Simulation summary

Crystal & Symmetry & Case & Theory & Remark & Result \\
\hline
cubic LiAg2Al & #225 & - & TASK & not checked against measurements & ballistic conductance per unit area across the (001) plane 0.847 ×10¹⁵ S/m²; ballistic conductance per unit area across the (110) plane 0.840 ×10¹⁵ S/m²; ballistic conductance per unit area across the (111) plane 0.870 ×10¹⁵ S/m²; ⟨G/A⟩ in the ballistic limit, averaged over all plane normals 0.853 ×10¹⁵ S/m² \\
non-crystalline SiCN hydrogenated to 21 at.% H (cell formula Si46N32C26H28) & - & one N2 molecule, at the bottleneck of one cell, ring of 11 Si, 5 C and 6 N atoms, centered 1.77 Å from the nearest atom of the unperturbed glass, shortest contact N–H 2.08 Å & r2SCAN on r2SCAN+rVV10 geometries & not checked against measurements; the glass is a bond-switching model; for the intact gas, which may also react with the glass; the top is approximate, as no saddle converged & bottleneck energy of the easiest permeation path through the glass, relative to the permeant in vacuum 0.91 eV \\
C2H6* dissociation to C2H5* + H* over Si-terminated TiSi(210) (lattice constants b < c < a) & - & - & harmonic transition-state theory on RPBE//rev-vdW-DF2 & - & log10 of the reverse rate coefficient in s⁻¹ per surface site at 300 °C, for unit coverages of the reacting species 8.2; log10 of the reaction probability per gas-surface collision at 300 °C -14.5 \\
dissociation of adsorbed CH3C(O)CHC(CH2)O into CH3CCHC(CH2)O* and O* on Al-terminated θ-CuAl2(001) & - & - & harmonic transition-state theory on r2SCAN+rVV10//rev-vdW-DF2 & the same calculation in rev-vdW-DF2 missed its lab check on barriers & log10 k_fwd (s⁻¹) at 200 °C 10.6; log10 k_fwd (s⁻¹) at 300 °C 11.1; log10 k_fwd (s⁻¹) at 400 °C 11.5; log10 of the reverse rate coefficient in s⁻¹ per surface site at 300 °C, for unit coverages of the reacting species 0.2 \\
gas-phase dissociative electron attachment e⁻ + Zr(CF3)(OMe)3 → Zr(CF3)(OMe)2 + OCH3⁻ & - & - & r2SCAN-D4//ωB97X-D3(BJ) & not checked against measurements & Eth (thermochemical, 0 K) 3.30 eV \\
ZrAl3-type Pd3Tl & #139 & DFT-r2SCAN optimised crystal structure & r2SCAN+SOC + Boltzmann transport with a constant mean free path & not checked against measurements & orbital MR (B ⊥ I, Bλ = 100 T nm, three-axis average) 3.1 %; orbital MR (B ⊥ I, Bλ = 1000 T nm, three-axis average) 97 %; longitudinal orbital magnetoresistance Δρ/ρ at Bℓ = 100 T nm, averaged over three axes 2.2 %; longitudinal orbital magnetoresistance Δρ/ρ at Bℓ = 1000 T nm, averaged over three axes 65 % \\
4H-SiC & P63mc & interstitial O, in its lowest form at each charge & DD-r2SCAN & not checked against measurements & V_rel (q = +1, EF = VBM) 9.9 Å^3; relaxation volume for q = +1, EF at the CBM 10.4 Å^3; dΔE_f/dε for (001) in-plane biaxial strain (positive in tension), q = +1, εF = 0 at the VBM -295 meV/%; dE_f/dε for uniaxial stress ∥ [100] (ε > 0 in tension, q = +1, EF = E_VBM, min. over orientations) -176 meV/%; max. dE_f/dε over orientations (uniaxial stress ∥ [100], tensile ε > 0, q = +1, EF = E_VBM) 0 meV/% \\
sinoite (Si2N2O) & - & Si-site P neighboring a H interstitial defect, charge +1, spin 1/2, about C1 symmetry, nucleus: N with 3 Si at 1.72 to 1.73 Å, 2.52 Å from the atom with the most spin & r2SCAN on HSE06 geometries & this charge is never the stable one; in a test radical the isotropic part was over 25% off the all-electron value & ¹⁴N isotropic hyperfine coupling constant 7.36 MHz; ¹⁴N anisotropic hyperfine constant b (A∥ = a + 2b) 2.41 MHz \\
an isolated pair of neutral P and Lu atoms & - & lowest electronic state found & scalar-relativistic r2SCAN & - & splitting between the two lowest-energy electron configurations found (R = 0.9 Å) 0.57 eV; splitting between the two lowest-energy electron configurations found (R = 1 Å) 0.45 eV; splitting between the two lowest-energy electron configurations found (R = 1.1 Å) 0.70 eV; splitting between the two lowest-energy electron configurations found (R = 1.2 Å) 0.10 eV; splitting between the two lowest-energy electron configurations found (R = 1.3 Å) 0.34 eV; splitting between the two lowest-energy electron configurations found (R = 1.4 Å) 0.28 eV \\
wurtzite AlN with 25% Ca and 12.5% Ta on the cation sublattice & - & fully relaxed Al30Ca12Ta6N48 supercell, one special quasi-random structure & LDA & - & static dielectric constant in the c-plane, strain-clamped 11.41; static dielectric constant along c at fixed strain 14.81 \\
one Mo atom on a suspended 1H-MoS2 monolayer having a single upper-face S vacancy, with 4% biaxial tensile strain & - & - & rev-vdW-DF2 on r2SCAN+rVV10 geometries & not checked against measurements; the top is a crossing of two electronic states; a lower path may be missing; a trap on the path costs more to leave; leaving the opening costs more & crossing barrier from the upper face to the lower face, with the landed adatom as initial state 1.87 eV; through-sheet diffusion barrier from below, starting at the landing site 2.34 eV \\
bare, unpassivated amorphous InGaZnO4 & - & surface In atom (bonded to 3 O, and to O of the adsorbate; 4.2 Å below the adsorbate-free surface's top heavy atom) beside adsorbed atomic O, at a coverage of 0.86/nm² & PBEsol ΔSCF on r2SCAN+rVV10 geometries & its lab check passed, but had no case like this; one small patch, and a learned potential made the glass; its calibration, in a metal, may not carry over; a bond of the surface opens & In 3d5/2 XPS peak position on a binding-energy scale zeroed at the adsorbate-free surface's vacuum level and calibrated with one measured line 450.32 eV \\
amorphous In-Ga-Zn-O (In:Ga:Zn = 3:2:1) & - & O atom (bonded to 3 In and 1 Ga; 3.03 Å from the defect) at interstitial H (charge +1; as a hydroxyl; nearest metals In at 2.6 Å, Ga at 2.6 Å, In at 2.8 Å, In at 3.1 Å and In at 3.1 Å) & r2SCAN & such values missed their lab check; a learned potential made the glass; includes a lasting rearrangement of the glass & C_Q(¹⁷O) -2.81 MHz; asymmetry ηQ of the quadrupole coupling tensor 0.72 \\
gaseous SiF3I & - & name: trifluoroiodosilane & ωB97M-V without VV10//ωB97X-D3(BJ) & not checked against measurements & isotropic static electronic polarizability 8.18 Å^3 \\
a 6-atom Co cluster on bare TiN(111), ending in Ti & - & lowest form found, unreacted with the surface & PBEsol & the same calculation in r2SCAN+rVV10 missed its lab check; includes a change of the slab's own moment; the program warned about an electronic state; the slab's magnetism may be an artefact & island binding energy per atom with respect to well-separated adatoms (> 0 if bound) 0.33 eV; binding energy of one atom to the rest of the adsorbed cluster, relative to an isolated adatom (positive if bound) 0.71 eV \\
HfSi(210) slab (bulk axes b < c < a) with a layer of N adatoms on its Si-terminated surface & - & simulation cell of 1.07 nm² in the surface plane & rev-vdW-DF2 & - & electron work function at a surface coverage of 7.5 nm⁻² 5.52 eV; average QTAIM (Bader) charge per adsorbate at 7.5 nm⁻² -1.82 e \\
amorphous Si3N4 with 4.3 NH2 and 4.3 NH per nm² & - & reaction Ru(tmm)(CO)3 → Ru(tmm)(CO)2* + CO (Ru(tmm)(CO)3 = tricarbonyl(trimethylenemethane)ruthenium) at a full inhibitor layer of butylamine (bound by BuNH2 → C4H11N*; 1.7 per nm²), less one molecule per cell,, 1.16 nm² cell & rev-vdW-DF2//r2SCAN+rVV10 & not checked against measurements; a lower path may exist; an unconfirmed saddle; its edge-sharing tetrahedra may be unusually reactive; one patch of a glass that a learned potential made; other bonds change too; the slab has a lower form; the top may be a constrained point on the way into the layer & apparent activation energy relative to the separated reactants 0.95 eV; activation barrier from the adsorbed state 1.58 eV; change in transition-state energy due to the inhibitor (inhibited − uninhibited, most favorable site on each) -0.03 eV \\
amorphous In-Ga-Zn oxide (In:Ga:Zn = 2:2:1) & - & Ga atom (bonded to 4 O; 3.61 Å from the defect) at interstitial H (charge -1; as H on metal; nearest metals In at 1.8 Å, In at 2.1 Å, Ga at 3.3 Å, Zn at 3.4 Å and In at 3.6 Å) & r2SCAN & not checked against measurements; a learned potential made the glass; usually not the lowest form at this charge; without the cell's charged background, about 0.2 eV higher per unit of positive charge; with the core hole its sign may differ & Ga 1s BE shift (initial state only) vs. mean Ga BE of the defect-free film 0.02 eV; initial-state contribution to the Ga 1s binding energy shift, referenced to the same atom with no defect present -0.11 eV \\
glassy In2O3 & - & O atom (bonded to 4 In at 2.07 to 2.21 Å), defect-free, melt-quenched sample 3 & r2SCAN & such values missed their lab check; a learned potential made the glass; the sign means little, as η is near 1 & C_Q(¹⁷O) 2.78 MHz; asymmetry ηQ of the quadrupole coupling tensor 0.97 \\
clean (110) surface of RuAl & - & surface Al atom (bonded to 6 Ru and 4 Al, and to Cl of the adsorbate; level with the adsorbate-free surface's top heavy atom) beside reacted AlMeCl2 (split into CH3AlCl (on Ru) and Cl (on Al and Ru)), at a coverage of 1.00/nm² & RPBE ΔSCF on r2SCAN+rVV10 geometries & its lab check passed, but had no case like this; its calibration, in a metal, may not carry over; other products may be lower & Al 2p3/2 core-level binding energy relative to EF (calibrated against one experimental peak) 72.49 eV \\
amorphous SiO2 with 4.1 OH groups per square nanometer & - & reaction O-H* + O-GaMe2* → (O)2GaMe* + CH4 (later ligand exchange; following O-H* + GaMe3 → O-GaMe2* + CH4; the grafted Ga is bonded to one O and one OH of the surface), 1.45 nm² slab cell & HSE06-D3(BJ)//r2SCAN+rVV10 & r2SCAN+rVV10 missed its lab check on barriers; one patch of a glass that a learned potential made & Ea 1.29 eV; reverse reaction barrier relative to the adsorbed product state 1.48 eV \\
dissociative electron attachment to gas-phase AlCl(OH)2 producing AlCl(OH)⁻ and OH & - & - & PBE0-D3(BJ)//ωB97X-D3(BJ) & not checked against measurements & Eth (thermochemical, 0 K) 3.37 eV \\
diamond cubic Si & #227 & B at a substitutional site neighboring Sn at a substitutional site, charge -1, C3v symmetry, local vibrational mode: the 2nd highest of 2 & PBEsol at r2SCAN's lattice & - & vibrational wavenumber in the harmonic approximation using a cell with 64 sites and a single k point 537 cm-1 \\
monoclinic HfO2 & P21/c & N on O's site, on the O site with 3 Hf neighbours at a mean 2.08 Å, net spin 0 μB at charge +5 and 1 μB at charge +4 & r2SCAN & it has rearranged away from the named sites; a lower electronic state was found; an unsure charge correction; one charge would lose its carrier to a band; such values missed their lab check & emission linewidth at 0 K for electron capture by the +5 charge state 0.56 eV \\